First-principles data

## HfO2 (space group Pca21), Ti on Hf's site, net spin 0 μB at charge 0 and 1 μB at charge -1
HISS results
remark: such values missed their lab check
classical (Franck-Condon) emission energy for radiative electron capture at charge 0: 1.82 eV
vertical electron photoionization energy of the defect in charge state -1: 4.23 eV
vertical emission energy for recombination of a valence band hole with the defect in charge state -1: 2.74 eV
vertical hole photoionization energy of the defect in charge state 0: 5.15 eV